| Formula | Symmetry | Functional | Result |
|---|---|---|---|
| Ba2CuMn(P2O7)2 | P1, triclinic | r2SCAN+U | average volume per atom 13.2 Å³/atom |
| cesium calcium vanadium oxide (CsCaVO4) | P2_1/m, monoclinic | r2SCAN meta-GGA | modulus of the calcium nuclear quadrupole coupling e²Qq/h 1.50 MHz; position of the highest-frequency peak in the calcium NQR spectrum 0.308 MHz; principal component of the electric field gradient at the vanadium site -3.65 ×10²¹ V/m²; asymmetry parameter η of the V EFG tensor 0.19; modulus of the vanadium nuclear quadrupole coupling e²Qq/h 4.59 MHz; position of the highest-frequency peak in the vanadium NQR spectrum 0.981 MHz |